Within DFT (PBE), iron bismuth tin oxide (FeBi2SnO6) (Cm) (remark: not the ground state) is found to have a ⟨d⟩ from the Fe site to its 5 NNs of 2.120 Å.